Formula	Symmetry	System	Method	Remark	Result
Mg2NiCu	Fm-3m	-	DFT-HSE06	-	B_0 79 GPa
MoWGeSi3	P4mm, No. 99	+2.25% biaxial strain in the (001) plane	DFT-PBEsol	-	electronic density of states near the Fermi level (within about 0.2 eV) 0.101 states/eV per atom; strain energy E_s 20.18 meV atom⁻¹; avg. in-plane stress (+ = tension) 10.12 GPa
Ni2PdPt2Fe5	P4/mmm, No. 123	-	DFT-r2SCAN	doubtful: it includes the strain energy of another functional's geometry	formation energy per atom -0.16 eV per atom
CoRu2MgC	P4/mmm, No. 123	-	SevenNet-l3i5 (machine-learned potential)	-	formation energy per atom 0.00 eV per atom
TiP2O6F2	P-3, No. 147	at 1.5 GPa	HSE06+BSE	-	lowest direct exciton binding energy 1.278 eV; E_X (lowest bright state) 3.629 eV; n_BSE(589 nm) 1.942
BiCuCa	F-43m, No. 216	-	DFT-r2SCAN	-	atomic volume 24.5 Å^3/atom
CrRh2	I4/mmm	-	DFT-PBEsol	-	elastic stiffness c13 199.9 GPa; elastic stiffness c33 452.5 GPa; elastic stiffness c44 179.0 GPa; ν_H 0.274; polycrystalline longitudinal sound velocity 6.615 km s⁻¹; polycrystalline shear wave velocity 3.692 km s⁻¹
AlV2	Cmcm, No. 63	-	DFT-r2SCAN	-	refractive index at 589 nm 3.386; refractive index at 193 nm 1.710; 193 nm extinction coefficient 2.095
Al5InAs3P3	P3m1, No. 156	-	DFT-HSE06	-	calculated VBM–CBM gap 1.31 eV
Mg4Sn4Te3Se5	Cmm2, No. 35	-	rev-vdW-DF2	-	atomic volume 30.8 Å^3/atom
C3I3N3	R-3c, No. 167	-	HSE06+D3	doubtful	direction-averaged hole mass m_h (harmonic mean) 4.538 m_e
AsOF	Cc, No. 9	+1% biaxial strain in the (100) plane	PET-OMat-S+D3(BJ) (machine-learned potential)	-	atomic volume 17.1 Å^3/atom